According to r²SCAN, the 12 O atoms (those within 4 Å of the defect) at an O vacancy (charge 0; the missing O was bonded to 2 In and 1 Ga; nearest metals In at 1.3 Å, In at 1.8 Å, Ga at 2.9 Å, Zn at 3.3 Å and Zn at 3.5 Å) in amorphous In-Ga-Zn oxide (In:Ga:Zn = 1:3:2) (remark: not checked against measurements; a learned potential made the glass) has an average initial-state O 1s core-level binding energy shift relative to the same atoms in the defect-free structure of 0.00 eV.
According to TASK, a near-interface indium vacancy in the Al<sub>2</sub>O<sub>3</sub>/As-terminated In<sub>0.5</sub>Ga<sub>0.5</sub>As(001) stack (5.4 Å into In<sub>0.5</sub>Ga<sub>0.5</sub>As from interface 2, lower As-terminated (001) In<sub>0.5</sub>Ga<sub>0.5</sub>As against Al<sub>2</sub>O<sub>3</sub>, site bonded to 4 As) (remark: one site in one model; the same calculation in HSE06 missed its lab check) has an effective correlation energy U for defect charge q = -1 of 0.98 eV and an effective correlation energy U for defect charge q = -2 of -0.23 eV.